DFT results

Calculations on aqueous [WOF2(OH)(H2O)2] (distorted octahedral, doublet) with B3LYP-D4/C-PCM with no outer waters yield a shortest W–F bond distance of 1.943 Å, a longest W–F bond length of 1.978 Å, a tungsten–oxo bond distance of 1.715 Å, a W–O(hydroxo) bond length of 1.958 Å, a shortest bond distance between tungsten and an aqua ligand of 2.140 Å and a maximum W–O distance to coordinated water of 2.349 Å.

With B3LYP-D4/C-PCM with no outer waters, we obtain for aqueous [WO2F3(OH)]²⁻ (distorted octahedral, singlet) a shortest W–F bond distance of 1.974 Å, a longest W–F bond length of 2.060 Å, a shortest bond length from W to oxo of 1.755 Å, a longest bond length from W to oxo of 1.761 Å and a W–O(hydroxo) bond length of 1.965 Å.

Calculations on aqueous [WF5(OH)] (octahedral, singlet) with B3LYP-D4/C-PCM with no outer waters yield a shortest W–F bond distance of 1.871 Å, a longest W–F bond length of 1.891 Å and a W–O(hydroxo) bond length of 1.790 Å.